Calculated properties

| Crystal | Symmetry | Case | expt. | Method | Remark | Result |
|---|---|---|---|---|---|---|
| NaLi7Zn4Se4S4 | P3m1 | - | - | r²SCAN | - | net moment 0.00 μB/atom |
| Zn$_{6}$Ru | #225 | treated as non-magnetic | - | r²SCAN | - | shear modulus 54.7 GPa; Young's modulus 143 GPa |
| TcMo$_{4}$SiB$_{2}$ | #38 | - | - | r²SCAN | - | spread of the superconducting gap over the Fermi surface in r2SCAN, with any correction for spin-orbit coupling 21 %; London penetration depth without defects in r2SCAN, with any correction for spin-orbit coupling 66 nm; coherence length without defects in r2SCAN, with any correction for spin-orbit coupling 34 nm; product of λ and the phonons' mean square energy in r2SCAN, with any correction for spin-orbit coupling 526 meV²; logarithmic mean energy of the phonons that couple in r2SCAN, with any correction for spin-orbit coupling 21.4 meV |
| Nb$_{4}$TiZr$_{3}$O$_{12}$N$_{4}$ | #8 | - | - | HSE06, of the electrons alone, at long wavelengths | - | birefringence 0.487; refractive index 2.366 |
| Cd$_{2}$AsI | #122 | - | - | HSE06+D3 | - | theoretical band gap 1.56 eV |
| MgCo2MnO6 | R3 | temperature: 300, mass of: Co, mass: 27.0 | - | Boltzmann equation in r²SCAN+U, with Co's mass set to 27 | without scattering by spins | lattice thermal conductivity along b at 300 K by the Boltzmann equation in r2SCAN+U, with one element's mass changed 31.99 W/(m K); lattice thermal conductivity along c at 300 K by the Boltzmann equation in r2SCAN+U, with one element's mass changed 38.16 W/(m K) |
| Ge2SbO6 | P-31m | (10-12) surface | - | r²SCAN+rVV10 | - | surface energy 0.57 J/m2 |
| Bi$_{2}$MgCs$_{4}$ | #61 | - | - | r²SCAN | - | energy of formation -0.50 eV/atom |
| Y$_{2}$Ca$_{2}$TeSe$_{3}$ | #166 | - | - | r²SCAN | - | least plasma energy over polarisations 0.50 eV; ratio of the second-greatest to the greatest of the three principal plasma energies 1; share of sunlight that a flat surface absorbs 58 %; transmittance of daylight through a film 10 nm thick 88 %; plasmonic quality −ε1/ε2 at 633 nm 1.12; reflectance at 633 nm 40 % |
| CuGaSi2P4 | I-4 | - | - | r²SCAN with the gap of HSE06, with independent particles | - | highest principal refractive index at 1550 nm 3.29 |
| ordered InAs$_{0.25}$P$_{0.75}$ | #215 | temperature: 300 | - | HSE | - | lattice thermal conductivity along c at 300 K by the Boltzmann equation in HSE06 48.48 W/(m K) |
| L12 AlCu$_{3}$ | - | - | - | r²SCAN | - | least plasma energy over polarisations 9.02 eV; ratio of the second-greatest to the greatest of the three principal plasma energies 1; plasmonic quality −ε1/ε2 at 633 nm 5.17; reflectance at 633 nm 89 %; contrast of the reflectance between polarisations at 633 nm 0 points; mean ε2 of the transitions between bands from 800 to 2500 nm 3.3 |
| IrNi$_{2}$ | #63 | - | - | r²SCAN | - | net moment 0.79 μB/atom |
| hafnia | #60 | temperature: 300 | HfO2 (phase not stated): thermal conductivity = 1.14 W/(m K) (298 to 698 K) | Boltzmann equation in r²SCAN | - | mean lattice thermal conductivity at 300 K by the Boltzmann equation in r2SCAN 13.26 W/(m K); lattice thermal conductivity in its worst direction at 300 K by the Boltzmann equation in r2SCAN 9.67 W/(m K); ratio of the best direction's lattice thermal conductivity to the worst's at 300 K by the Boltzmann equation in r2SCAN 1.57; mean width of the phonons, as a share of their frequency, at 300 K by the Boltzmann equation in r2SCAN 1.34 %; share of the lattice thermal conductivity that is tunnelling between modes at 300 K by the Boltzmann equation in r2SCAN 2.43 % |
| tin monoselenide(10-10) surface | #186 | - | - | r²SCAN | - | surface energy 0.09 J/m2 |
| Ni3PtZn4 | P4/mmm | - | - | r²SCAN | - | volume 12.3 Å³/atom |